When V_O defect in amorphous In-Zn oxide, In/Zn = 1/1 (mean of the values at the individual sites) is calculated with r²SCAN (remark: a learned potential made the glass; not checked against measurements; the RPA puts such levels lower in energy; leaves out sites that trap nothing, so probably too deep for the whole film; some of its traps are shallow in r2SCAN, and may ionise in a larger cell), the transition level below conduction band (+2/0) is -0.45 eV, the transition level below conduction band (+2/0, after any downhill hop at each charge) is -0.59 eV and the transition level below conduction band (+2/0, with both charges kept at one site) is -0.32 eV.